Formula; Symmetry; Method; Remark; Relaxation-time-normalized electrical conductivity of the undoped crystal along its most conductive axis at 600 K [×10¹⁸ per Ω m s]; Relaxation-time-normalized electrical conductivity of the undoped crystal along its most conductive axis at 900 K [×10¹⁸ per Ω m s]; σ/τ (no doping, second principal direction, T = 600 K) [×10¹⁸ per Ω m s]; σ/τ (no doping, second principal direction, T = 900 K) [×10¹⁸ per Ω m s]; Smallest eigenvalue of the σ/τ tensor at zero doping and 600 K [×10¹⁸ per Ω m s]; Smallest eigenvalue of the σ/τ tensor at zero doping and 900 K [×10¹⁸ per Ω m s]
AgAuCl4; C2/c; r2SCAN + SOC; The undoped crystal's own electrons and holes change the coefficient by 10 μV/K or more up to 10¹⁸ per cm³ at 600 K and up to 10¹⁹ at 900 K, and the second set's often at heavier doping and lower temperature too. Those values, of which some even have their sign reversed, hang on the gap, and on giving electrons and holes the same relaxation time. r2SCAN usually makes a gap too narrow. HSE06 gives these bands a gap of 1.83 eV; 0.0059; 0.12; 0.0045; 0.090; 0.0024; 0.044